HSE06 on r2SCAN geometries gives an O atom (bonded to 2 Ga and 2 Zn at 1.82 to 2.20 Å) in low-density amorphous structure of InGaZnO4 at 5.24 grams per cubic centimetre (pristine, quenched model 8) (remark: such values missed their lab check; a learned potential made the glass) a quadrupole coupling C_Q of ¹⁷O of -2.91 MHz.